Computed values

| formula | space group | case | theory | remark | result |
|---|---|---|---|---|---|
| partially Br-substituted Ge(110):H (one H per top Ge atom, 4.4 H nm⁻² exchanged for Br) | - | reaction H(surface) + HBr(g) → Br(surface) + H2(g), 1.36 nm^2 surface supercell | rev-vdW-DF2//r2SCAN+rVV10 | r2SCAN+rVV10 missed its lab check on metals | mean reaction energy (from zero up to this coverage) -0.86 eV; mean reaction energy (from 2.2 per nm² up to this coverage) -0.79 eV |
| amorphous ternary oxide containing indium and zinc in a mole ratio of 2 to 1 | - | H atom (neighbours In at 1.91 Å (which has 5 O), In at 2.02 Å (5 O); nearest O at 2.71 and 2.74 Å) at interstitial H (charge -1; as H on metal; nearest metals In at 1.9 Å, In at 2.0 Å, Zn at 2.9 Å, In at 3.1 Å and In at 3.1 Å) | r2SCAN meta-GGA | such values missed their lab check, which had only other elements; a learned potential made the glass; usually not the lowest form at this charge | quadrupole coupling C_Q of ²H 0.054 MHz; field-gradient asymmetry η 0.10 |
| ZrAl₃ (zirconium trialuminide) | I4/mmm, #139 | (101) surface plane, D023 structure, 15.6 Å slab, with a stepped cut in a cell of 8.00 × 9.06 Å at 77°, on one of the slab's two faces, for the Zr atom 0.94 Å below the outermost atom | r2SCAN meta-GGA | - | Bader charge 0.82 e; shortest Zr-Al distance 2.778 Å |
| clean W(110) single-crystal surface | - | ordered monolayer of the phosphonic acid C7H9O3P (R-PO(OH)2 → RPO3H* + ½ H2, R = benzyl), 4.72 molecules/nm², 2 per cell | BEEF-vdW on rev-vdW-DF2 geometries | this kind of calculation missed its lab check; such changes were mostly too negative | change in work function on coating -2.51 eV |
| AlN in the flat-layer P6_3/mmc-type hexagonal structure (planarity imposed), with Sr on 8.33% and Zr on 8.33% of cation sites | - | fully relaxed Al₄₀Sr₄Zr₄N₄₈ supercell, one special quasi-random structure | r2SCAN+rVV10 | not checked against measurements | lattice constant a 3.407 Å; lattice constant c 4.352 Å |
| amorphous InGaZnO_x (In/Ga/Zn molar ratio 1/1/2) | - | O atom (bonded to 2 In and 2 Zn; 2.84 Å from the defect) at interstitial H (charge -1; as a hydroxyl; nearest metals Zn at 2.5 Å, Zn at 2.5 Å, Zn at 2.7 Å, Ga at 2.8 Å and In at 3.1 Å) | LAK on r2SCAN geometries | such values missed their lab check; a learned potential made the glass; it may ionize in a larger cell; metals trap two of the electrons, and in HSE06 such forms are almost never as stable as charge +1; includes a lasting rearrangement of the glass; the sign means little, as η is near 1 | quadrupole coupling C_Q of ¹⁷O -1.53 MHz |
| cluster of 2 Al atoms on the bare GaN(101̄0) surface | - | lowest-energy isomer identified, without surface reaction | r2SCAN+rVV10 | this method missed its lab check; the intact adatom is only metastable | binding energy per atom against isolated adatoms (positive if bound) 0.31 eV; energy to detach one atom as an isolated adatom 0.62 eV |
| bare InAs(110) facet | - | reaction MeOH → OMe* + H* (dissociative adsorption), periodic surface cell, 1.57 nm² | r2SCAN+rVV10 | not checked against measurements | adsorption energy before reaction (negative if bound) -0.92 eV; reaction energy (from the separated reactants to the product) 0.18 eV; reaction energy (from the separated reactants to the product, at the best site found) -0.17 eV |
| wurtzite beryllium oxide | P6₃mc, #186 | substitutional B impurity at the Be site, M_tot = 0 μ_B at q = -1, M_tot = 1 μ_B at q = -2 | r2SCAN meta-GGA | it has rearranged away from the named sites; one charge is never the lowest (negative U); this method missed its lab check | transition level above valence band (-1/-2) 7.94 eV; transition level below conduction band (-1/-2) 0.62 eV |
| amorphous In-Ga-Zn oxide (In:Ga:Zn = 10:1:1) | - | O atom (bonded to 2 In, 1 Ga and 1 Zn at 1.91 to 2.16 Å), defect-free, quenched sample 5 | r2SCAN with semicore states | such values missed their lab check; a learned potential made the glass | quadrupole coupling C_Q of ¹⁷O 3.61 MHz |
| α-Al2O3 | R-3c | Hf on Al's site next to a vacancy of Al, charge 0, spin 1, about C1 symmetry, nucleus: Al with 6 O at 1.84 to 1.99 Å, 3.38 Å from the atom with the most spin | PBEsol on HSE06 geometries | the isotropic part lacks core polarization | isotropic ²⁷Al hyperfine coupling a -8.37 MHz; axial ²⁷Al hyperfine coupling b (A∥ = a + 2b) 0.41 MHz |
| amorphous ternary oxide containing indium and zinc in a mole ratio of 1 to 1 | - | Zn atom (bonded to 4 O; 3.32 Å from the defect) at interstitial H (charge -1; as H on metal; nearest metals Zn at 1.7 Å, In at 1.9 Å, Zn at 2.9 Å, Zn at 3.3 Å and Zn at 3.4 Å) | r2SCAN meta-GGA | not checked against measurements; a learned potential made the glass; usually not the lowest form at this charge; includes a lasting rearrangement of the glass; without the cell's charged background, about 0.2 eV higher per unit of positive charge; with the core hole its sign may differ | initial-state Zn 1s binding-energy shift (relative to its element's mean in the defect-free film) 0.41 eV; initial-state Zn 1s binding-energy shift (relative to the same atom without the defect) 0.08 eV |
| α-cristobalite SiO2(101) with 4.9 single silanols per nm² | - | reaction O-InMe2* + OH → O-InMe(OH)* + Me (ligand's substitution by a radical; following O-H* + InMe3 → O-InMe2* + CH4; the grafted In is bonded to one O and one OH of the surface), 1.63 nm² cell | r2SCAN+rVV10 | - | zero-point correction to the reaction energy (from the separated reactants to the separated products) -0.04 eV |
| shorted MIM structure with nickel-terminated NiAl(001) plates and a (001)-oriented P4mm PbTiO₃ insulator | - | 16 cation planes thick, ending in TiO2 below and PbO above, CsCl-type NiAl strained to fit the film, abrupt single-domain model, polarized toward the top interface, at the interface that the polarization points away from | r2SCAN+rVV10 | not checked against measurements | areal density of contacts from the film's O to the electrode's Ni 13.3 per nm²; shortest length of contacts from the film's O to the electrode's Ni 1.87 Å; mean length of contacts from the film's O to the electrode's Ni 1.87 Å; areal density of contacts from the film's Ti to the electrode's Ni 26.6 per nm²; shortest length of contacts from the film's Ti to the electrode's Ni 2.94 Å; mean length of contacts from the film's Ti to the electrode's Ni 2.94 Å |
| wurtzite Al0.75Sc0.25N with Zr on 6.25% of the cation sites and compensating vacancies on 2.08% of the cation sites | - | (0001) film at 0% biaxial strain, one quasi-random Al32Sc12Zr3N48 cell, uniform polarization reversal through the layered hexagonal structure | r2SCAN+rVV10 | this method missed its lab check; real films switch at far lower fields | intrinsic coercive field from the path's steepest slope (forward) 20.6 MV/cm; intrinsic coercive field from the path's steepest slope (backward) 20.0 MV/cm |
| surface step Ru(CH₃)Cl₃* + H* → RuCl₃* + CH₄* on the Al/Ru-terminated (110) face of RuAl | - | - | r2SCAN+rVV10//rev-vdW-DF2 | the same calculation in rev-vdW-DF2 missed its lab check; the saddle is only one stage's, and another may be higher; DFT didn't follow the whole path; the slab's lower magnetic state isn't used | activation barrier from the separately adsorbed reactants 1.11 eV |
| 3C-silicon carbide | F4̄3m, #216 | substitutional Cu impurity at the Si site, 3C polytype, charge -2, spin 1/2, about C1 symmetry, nucleus: C with 3 Si at 1.81 to 1.84 Å and 1 Cu at 2.01 Å, 2.01 Å from the atom with the most spin | HSE06 hybrid DFT | - | isotropic ¹³C hyperfine coupling a 38.2 MHz; axial ¹³C hyperfine coupling b (A∥ = a + 2b) 14.7 MHz; net spin on the atom (in its Voronoi cell) 0.149 electrons; net s spin on the atom (in its PAW sphere) 0.008 electrons; net p spin on the atom (in its PAW sphere) 0.078 electrons |
| aqueous complexation of [Ru(C₂H₇NO)(H₂O)₄]²⁺ by C₂H₇NO yielding [Ru(C₂H₇NO)₂(H₂O)₂]²⁺ + 2 H₂O | - | ligand, in any protonation state: ethanolamine | PBE0-D3(BJ)/SMD//B3LYP-D4 with 12 explicit outer waters | the same calculation in ωB97M-V/SMD missed its lab check; the method's mean absolute error on like measurements is 3.3 log units | log10 of the binding constant at 25 °C 10.4 |
| a-Si:H with 10 at.% H (H₁₂Si₁₀₈ model) | - | reaction Si-H + NH3 → Si-NH2 + H2 of one molecule with one Si-H bond, one typical site, bond length 1.5 Å, first shell of attacked Si: H 1.50 Å, Si 2.30 Å, Si 2.32 Å, Si 2.32 Å, first shell of leaving H: 1 Si | r2SCAN on r2SCAN+rVV10 geometries | barely checked against measurements; a learned potential made the glass; other bonds change too; probably about 0.2 eV too low, to judge by coupled cluster on molecules; the highest of 2 saddles; includes the molecule's move from another atom, where it may react more easily | activation barrier (from the molecule's lowest state beside the bond) 1.57 eV |
| aqueous cleavage of the Ge-O bond of GeH2(GeH3)-OH (a cluster model of germanium) by water | - | model with 3 extra explicit waters, reacting associatively in pure water | r2SCAN-D4/SMD//B3LYP-D4 | this method missed its lab check; in ωB97M-V/SMD it lies below a neighboring minimum, so is no barrier from that side | Gibbs energy of the first transition state relative to the separated reactants (Ge-O forms and 2 H transfers, 25 °C) 83.3 kJ/mol; Gibbs energy of the second transition state relative to the separated reactants (Ge-O breaks and 2 H transfers, 25 °C) 84.4 kJ/mol |
| amorphous InGaZnO_x (In/Ga/Zn molar ratio 2/3/1) | - | O atom (bonded to 3 In and 1 Zn at 1.94 to 2.29 Å), sample 3, generated by quenching, no defect introduced | r2SCAN with semicore states | such values missed their lab check; a learned potential made the glass | quadrupole coupling C_Q of ¹⁷O 3.89 MHz |
| H_i defect in amorphous In-Ti oxide, cation ratio In:Ti = 5:1 | - | number of atoms: 155, sample index: 5, Fermi level: CBM, reference: ½H₂ | DD-PBE0 | a learned potential made the glass; not checked against measurements | formation energy at the most stable site (charge +1) -0.74 eV; formation energy at the most stable site (charge -1, counting only the hydride at -1) 0.52 eV; formation energy at the most stable site (charge -1, as a hydroxyl beside two trapped electrons) -0.20 eV |
| adsorbed H₂O on Me-amd-precovered (3.1 nm⁻²) Ru(0001) | - | 1.59 nm² cell, Me-amd: N,N'-dimethylacetamidinate | rev-vdW-DF2 | this method missed its lab check on clean surfaces | adsorption energy (negative if bound) -0.45 eV |
| H interstitial defect in the vicinity of the monoclinic ZrO₂(001)/a-SiO₂ interface | - | depth 0.7 Å in amorphous SiO₂ measured from interface 1, 1 O bonds in the +1 charge state, 1 Si bonds in the -1 charge state, EF at VBM(m-ZrO₂), chemical potential from isolated H₂ | HISS | one site in one model; its depth differs with its charge; not checked against measurements | formation energy (charge +1) -4.73 eV |
| gas-phase ligand-exchange reaction RuOF₄ + Al(C₂H₅)₃ → RuO(C₂H₅)F₃ + Al(C₂H₅)₂F | - | - | transition-state theory with Eckart tunneling on r2SCAN-D4//ωB97X-D3(BJ) (ωB97X-V for some structures) | not checked against measurements; overstated, as the saddle lies below the reactants | log10 of the rate constant in cm³ molecule⁻¹ s⁻¹ (100 °C, high-pressure limit) -9.6; log10 of the rate constant in cm³ molecule⁻¹ s⁻¹ (200 °C, high-pressure limit) -9.5; log10 of the rate constant in cm³ molecule⁻¹ s⁻¹ (300 °C, high-pressure limit) -9.5; log10 of the rate constant in cm³ molecule⁻¹ s⁻¹ (400 °C, high-pressure limit) -9.7 |
| uncovered (110) face of molybdenum | - | band of the antisymmetric Si-C stretch of CH3 bonded to Mo and Si (one mode per cell) at the reacting site after the step SiHMe3 → SiMe3* + H*, supercell cross-section 1.1 nm² | r2SCAN+rVV10 | the product may have lower forms | mean length of the stretching bonds 1.917 Å; Cartesian force constant between the bond's two atoms (along the bond) 10.1 eV/Å² |
| anatase TiO2 with 1 Y for Ti and 1 P for Ti in 16 formula units | - | lowest arrangement found, stress-free, space group Pm, the ideal anatase cell's axes a ≤ b | r2SCAN+rVV10 | not checked against measurements; includes local shifts around the defects | mean polar displacement of Ti along a 0.000 Å; mean polar displacement of Ti along b 0.004 Å; mean polar displacement of Ti along c 0.002 Å |
| c-silicon | - | Au-F pair (Au_Si–Fᵢ), lowest formation energy configuration for each q | HSE06 hybrid DFT | it may have changed its form | change in formation energy at -2% biaxial strain in the (001) plane in the most favourable orientation (charge +1, Fermi level at the valence band top) 220 meV; change in formation energy at +2% biaxial strain in the (001) plane in the most favourable orientation (charge +1, Fermi level at the valence band top) -158 meV |
| aqueous reaction H5FO9Si6 (SMILES F[Si]12O[SiH]3O[SiH]4O[SiH](O3)O[SiH](O[SiH](O4)O1)O2) + H2O → H7FO10Si6 (SMILES O[SiH]1O[SiH]2O[SiH](O1)O[SiH]1O[SiH](O2)O[Si](O)(F)O1) | - | 1 mol dm⁻³ in pure water, undissociated forms, no explicit solvent | r2SCAN-D4/SMD//B3LYP-D4 | checked against only a few measurements | Gibbs energy of reaction at 25 °C 3.6 kJ/mol |
| aqueous [Ti(C3H2O4)2(OH)(H2O)]⁻ | - | octahedral, singlet, ligand bound by 4 carboxyl O; ligand, in any protonation state: malonate | ωB97M-V/SMD//B3LYP-D4 with 12 explicit outer waters | - | total intrinsic atomic orbital charge on the outer waters -0.10 e |
| CHCHCCHCCH* fragmentation step giving CHCCHCCH* + CH* on an Ir(100) slab | - | - | rev-vdW-DF2 | - | C-C distance in the transition state (breaking bond) 2.05 Å; magnitude of the transition state's imaginary frequency (rigid slab) 350 cm-1; net Bader charge on the adsorbate in the transition state -0.91 e; zero-point correction to the forward barrier -0.06 eV |
| W replacing Al at the coincidence heterointerface of Al₃Sc(111) and the Ta-terminated (0001) face of WC-prototype TaN | - | one solute atom per 0.87 nm², with TaN strained -1.6% and -1.6% to fit a 1:4 surface-cell match at 0° rotation | RPBE | the same calculation in r2SCAN missed its lab check; an idealized interface, with no sites tried inside the TaN; the conductor would break within itself first | Rice-Wang change in the work of separation per solute atom (negative if embrittling) (solute on the TaN fracture surface) 1.59 eV |